Computed values

interstitial H near the interface of amorphous HfO2 on amorphous InGa3Zn2O8, 1.4 Å into the amorphous InGa3Zn2O8 from interface 1, bonded to 1 O at charge +1, bonded to 1 In + 1 Zn at charge -1; HSE06 hybrid DFT (remark: one site in one model); total spin magnetisation in charge state -1: 0.00 Bohr magnetons; minimum bond length at the H atom (H–Zn bond), charge state -1: 1.767 Å; partial charge of the hydrogen atom from intrinsic atomic orbitals, charge state -1: -0.35 e
gas-phase oxidative addition MoCp2 + H2O → MoHCp2(OH); transition-state theory with Eckart tunneling on PBE0-D3(BJ)//ωB97X-D3(BJ) (remark: the same calculation in ωB97M-V missed its lab check on rates; needs a change of spin, so may be far slower; may be far slower at low pressure); log10 k$_{HPL}$ (singlet pathway, T = 100 °C, k in cm³/molecule/s): -21.6; log10 k$_{HPL}$ (singlet pathway, T = 200 °C, k in cm³/molecule/s): -20.1; log10 k$_{HPL}$ (singlet pathway, T = 300 °C, k in cm³/molecule/s): -19.0; log10 k$_{HPL}$ (singlet pathway, T = 400 °C, k in cm³/molecule/s): -18.2
Si0.5Ge0.5(100)-(2×1), with one H on each dimer atom, etch step (*Ge)2(*SiH)GeH + H(g) → (*Ge)(*SiH)GeH2 + *Ge• (H• breaking the Ge-Ge back bond), 1.22 nm² cell; RPBE//r2SCAN+rVV10 (remark: not checked against measurements; one random arrangement of the alloy); E(product) − E(separated reactants): -1.01 eV
a free-standing (011) film of 8 cation layers cut from polar orthorhombic (Pca21) HfO2, polar axis c, in-plane lattice relaxed, with areas as cut, with 1 × (OH⁻ added on the positive face and H⁺ added on the negative face) per 37 Å² cell; LDA on r2SCAN+rVV10 geometries (remark: not checked against measurements; rough, as the bare film leaves this phase); adsorption energy ΔE$_{ads}$ of H$_2$O on the bare slab, normalized per pair of surface charges added (negative if stabilizing): 0.095 eV